{"compound": "HfZn3AlGa2", "space_group": "C2/m", "system": "C2/m order with 33% unlike pairs", "method": "DFT (PBEsol)", "DOS near E_F (about ±0.4 eV) [states/eV per atom]": 0.290, "configurational energy relative to the ordered C2/m structure containing 67% unlike pairs [meV atom⁻¹]": 3.259}
{"compound": "CrMo4Si3", "space_group": "I4/mcm, no. 140", "method": "DFT (PBEsol)", "DOS near E_F (about ±0.4 eV) [states/eV per atom]": 0.698}
{"compound": "Rh12V3Zr", "space_group": "Im-3m, no. 229", "method": "DFT (r2SCAN)", "DOS near E_F (about ±0.4 eV) [states/eV per atom]": 0.691}
{"compound": "WNb5C3N3", "space_group": "P3m1, no. 156", "system": "(10-10)-plane biaxial strain: -2.25%, cell clamped out of plane", "method": "BEEF-vdW", "DOS near E_F (about ±0.4 eV) [states/eV per atom]": 0.368}
{"compound": "Pb2Sr3Ba3SbGe3", "space_group": "C2, no. 5", "method": "hybrid DFT (HSE06)", "DOS near E_F (about ±0.4 eV) [states/eV per atom]": 0.426}
{"compound": "Sn5SiGe6", "space_group": "P3m1", "system": "-3% biaxial strain in the (0001) plane", "method": "MS-B86bl", "DOS near E_F (about ±0.4 eV) [states/eV per atom]": 0.091}
{"compound": "Ga4AgCuNi6", "space_group": "I4/mmm, no. 139", "method": "DFT (PBEsol)", "DOS near E_F (about ±0.4 eV) [states/eV per atom]": 0.506}
{"compound": "Co3Al3Ti2", "space_group": "R-3m, no. 166", "system": "in the unit cell of Ti2Al3Pt3", "method": "DFT (PBEsol)", "remark": "doubtful: the average over energy may be far from the value at the Fermi level itself, and can even change the other way", "DOS near E_F (about ±0.4 eV) [states/eV per atom]": 0.980}
{"compound": "MgMnRu2", "space_group": "R-3m", "system": "+1.5% biaxial strain in the (0001) plane", "method": "hybrid DFT (HSE06)", "DOS near E_F (about ±0.4 eV) [states/eV per atom]": 0.628, "spin polarisation of the electronic states near the Fermi level [%]": -26.97, "maximum spin magnetic moment on a single atom [μ_B]": 3.821}
{"compound": "Pt2Ru3Sc6", "space_group": "Immm, no. 71", "method": "DFT (r2SCAN)", "DOS near E_F (about ±0.4 eV) [states/eV per atom]": 0.464}
{"compound": "MoS3", "space_group": "P-421m, no. 113", "method": "DFT (r2SCAN)", "DOS near E_F (about ±0.4 eV) [states/eV per atom]": 0.533}
{"compound": "Zn2SbTi3O8", "space_group": "R-3m", "system": "on the lattice of Zn2SbNi3O8", "method": "DFT (PBEsol)", "DOS near E_F (about ±0.4 eV) [states/eV per atom]": 0.418, "G_Hill [GPa]": 40.92, "Hill Young's modulus E_H [GPa]": 116.0, "elastic stiffness c11 [GPa]": 268.0, "elastic stiffness c12 [GPa]": 177.1, "elastic stiffness c13 [GPa]": 232.2}
{"compound": "TiW3S7Se", "space_group": "P3m1", "method": "GFN1-xTB (tight binding)", "remark": "doubtful: it relaxed to a cell whose proportions differ from the given one's by over 8%", "DOS near E_F (about ±0.4 eV) [states/eV per atom]": 0.335}
{"compound": "GeSi4C2", "space_group": "R3m, no. 160", "method": "hybrid DFT (HSE06)", "DOS near E_F (about ±0.4 eV) [states/eV per atom]": 0.130}
{"compound": "PtNi2IrSc2", "space_group": "C2/c, no. 15", "method": "hybrid DFT (HSE06)", "DOS near E_F (about ±0.4 eV) [states/eV per atom]": 0.605}
{"compound": "W2MoSiC4", "space_group": "P3m1", "system": "-1% biaxial strain in the (0001) plane", "method": "HISS", "DOS near E_F (about ±0.4 eV) [states/eV per atom]": 0.363}
{"compound": "Ga2Co4FeMn", "space_group": "R3m, no. 160", "system": "ordered, space group R3m, 50% unlike pairs", "method": "DFT (PBEsol)", "DOS near E_F (about ±0.4 eV) [states/eV per atom]": 0.579, "spin polarisation of the electronic states near the Fermi level [%]": 24.19, "maximum spin magnetic moment on a single atom [μ_B]": 2.739, "configurational energy relative to the ordered R-3m structure containing 100% unlike pairs [meV atom⁻¹]": 50.20}
{"compound": "CrN", "space_group": "P63mc", "method": "DFT (PBEsol)", "DOS near E_F (about ±0.4 eV) [states/eV per atom]": 0.632, "ΔE relative to P63/mmc [meV atom⁻¹]": 12.56}
{"compound": "Al6NiRhCo4", "space_group": "Imm2, no. 44", "method": "DFT (PBEsol)", "DOS near E_F (about ±0.4 eV) [states/eV per atom]": 0.515, "spin polarisation of the electronic states near the Fermi level [%]": 6.50, "maximum spin magnetic moment on a single atom [μ_B]": 0.205}
{"compound": "Ni9Pt2Co", "space_group": "P4/mmm, no. 123", "system": "uniaxially strained by +1.6% along [100], zero transverse strain", "method": "DFT (r2SCAN)", "DOS near E_F (about ±0.4 eV) [states/eV per atom]": 1.111, "spin polarisation of the electronic states near the Fermi level [%]": -72.09, "maximum spin magnetic moment on a single atom [μ_B]": 2.061, "strain energy [meV atom⁻¹]": 2.428, "uniaxial stress σ (positive in tension) [GPa]": 4.664}
{"compound": "ZrNb3Pt8", "space_group": "Immm", "method": "hybrid DFT (HSE06)", "DOS near E_F (about ±0.4 eV) [states/eV per atom]": 0.285}
{"compound": "Pt3O8", "space_group": "R-3, no. 148", "system": "(0001) plane strained biaxially by +1%", "method": "DFT (r2SCAN)", "DOS near E_F (about ±0.4 eV) [states/eV per atom]": 0.616, "strain energy [meV atom⁻¹]": 1.506, "average in-plane stress (σ_xx + σ_yy)/2 (tensile > 0) [GPa]": 2.578}
{"compound": "Pd3Ge", "space_group": "Pmmn, no. 59", "method": "WC", "DOS near E_F (about ±0.4 eV) [states/eV per atom]": 0.487}
{"compound": "In3CuAg12", "space_group": "P4/mmm, no. 123", "system": "+1.2% axial strain in the [110] direction", "method": "DFT (PBEsol)", "DOS near E_F (about ±0.4 eV) [states/eV per atom]": 0.288, "uniaxial stress σ (positive in tension) [GPa]": 1.151}